| Crystal | Space group | Case | Method | Remark | Result |
|---|---|---|---|---|---|
| rhombohedral Zn3In2Se6 | R3, no. 146 | Zn antisite on the In site, position 3a, x/a = 0, y/b = 0, z/c = 0.5 | r2SCAN+rVV10 with HSE06 band edges | - | transition level ε(0/-) measured from the VBM 0.06 eV; transition level ε(0/-) measured down from the CBM 1.82 eV |
| orthorhombic In2AlN3 | Cmc21, no. 36 | In vacancy defect | r2SCAN with HSE06 band edges | further charges may be stable | no. of unpaired electrons for defect charge +3 0.00; no. of unpaired electrons for defect charge 0 3; no. of unpaired electrons for defect charge -1 2; no. of unpaired electrons for defect charge -2 1 |
| (001)-oriented monoclinic Cs2GeSe3 surface | C2/m, no. 12 | outermost layer Se, subsurface Cs, from the bulk band edges | hybrid DFT (HSE06) | - | VBM depth below vacuum 5.20 eV |
| rhombohedral NdGa3(BO3)4 | R32, no. 155 | O vacancy defect, 18f site at (0.03, 0.22, 0.19), most favorable growth conditions for the defect | r2SCAN with HSE06 band edges | - | defect formation energy at mid-gap 1.88 eV |
| (110)-oriented tetragonal Cu2AlBSe4 surface | I-4, no. 82 | outermost layer CuBSe2, subsurface Se and, on the other side, outermost layer Se, subsurface CuAl | DFT (r2SCAN) | - | surface energy γ̄ (mean of top and bottom surfaces) 0.39 J/m2; E_CBM − ESS (lowest unoccupied surface state) 0.67 eV; mean direction-averaged surface stress (tensile positive) 0.8 N/m |
| guanajuatite (Bi2Se3) | - | self-trapped hole (STH) | r2SCAN+rVV10 | no self-trapped carrier was found | energy gain upon self-trapping 0.00 eV |
| (01-12)-oriented delafossite AgScO2 surface | R-3m, no. 166 | outermost layer O, subsurface AgSc | DFT (r2SCAN) | - | specific surface energy 0.85 J/m2 |
| ilmenite-type MgGeO3 | R-3 | (10-11) surface, ending in O over Ge | DFT (r2SCAN) | - | offset of occupied surface levels above the VB edge 0.85 eV; E_CBM − ESS (lowest unoccupied surface state) 0.22 eV; mean in-plane tensile surface stress -0.1 N/m |